Q: What does DFT-r2SCAN give for Ag2HfS6Ti2 (P-31m, No. 162)?
A: The magnitude of the Ti spin magnetic moment with spin-orbit coupling is 0.62 μB.

Q: What does r²SCAN+SOC give for GeS4Sc2 (Pnma, No. 62)?
A: The undoped a-axis Seebeck coefficient at 600 K is -705 μV/K, the b-axis Seebeck coefficient α_b (undoped, T = 600 K) is 200 μV/K and the b-axis Seebeck coefficient α_b (undoped, T = 900 K) is 30 μV/K.

Q: What does r²SCAN with HSE06 band edges give for a Nb atom occupying a Ti lattice site in Cu2Te3Ti (C2/m, No. 12) (growth conditions most conducive to defect formation) (remark: further charges may be stable)?
A: The formation energy E_f of the defect with charge -1 for a Fermi level at the top of the valence band is 1.19 eV.

Task: estimate the DFT-r2SCAN result for Ca8CuZn2 (C2/m, No. 12).
Answer: principal EFG component V_zz at the Cu site 1.08 ×10²¹ V/m², asymmetry parameter of the electric field gradient at Cu 0.59, Cu quadrupolar coupling constant C_Q (absolute value) 5.74 MHz, Cu NQR frequency ν_NQR (highest line) 3.03 MHz, principal EFG component V_zz at the Zn site -2.50 ×10²¹ V/m² and asymmetry parameter of the electric field gradient at Zn 0.31

Task: estimate the DFT-r2SCAN result for O6PuSbTl (Cm, No. 8).
Answer: net spin moment 0.2 μ_B/atom

Task: estimate the r²SCAN+rVV10 with HSE06 band edges result for WN(10-10) on top of PdSe2(001) (remark: this method failed a lab check: a barrier's change between two metals on one substrate).
Answer: barrier height Φ_Bn 0.18 eV

Q: What does G0W0 from PBE give for cubic FeS2 (at the r2SCAN geometry)?
A: The calculated lowest direct bandgap is 0.82 eV.

Q: What does DFT-r2SCAN give for Pt4Rh4W (I4/mmm, No. 139)?
A: The principal EFG component V_zz at the W site is -2.82 ×10²¹ V/m², the principal EFG component V_zz at the Rh site is -0.66 ×10²¹ V/m², the asymmetry parameter of the electric field gradient at Rh is 0.45, the principal EFG component V_zz at the Pt site is -3.32 ×10²¹ V/m² and the asymmetry parameter of the electric field gradient at Pt is 0.25.